At the RPBE on r2SCAN+rVV10 geometries level, Li adatom on free-standing single-layer 1H-MoS2 with a 21.8° tilt boundary of 5- and 7-fold rings containing Mo-Mo bonds (remark: the same calculation in r2SCAN+rVV10 missed its lab check) shows a binding energy at the most stable site, relative to the free atom (positive = bound) of 2.85 eV, a transition-state energy for penetration relative to the free atom of -0.91 eV, a ΔE at the most stable site, relative to an adatom on the defect-free sheet of -1.44 eV and a transition-state energy for passing through the sheet, relative to an adatom on the pristine sheet of 0.50 eV.